{"formula": "Nb2Pd3", "sg": "Immm", "case": "+1.5% uniaxial strain along [010]", "xc": "HSEsol+SOC", "density of states within about 0.2 eV of the Fermi level [states/eV per atom]": 0.580}
{"formula": "cubic Au₅Y", "sg": "F4̄3m", "xc": "BLYP", "density of states within about 0.2 eV of the Fermi level [states/eV per atom]": 0.605}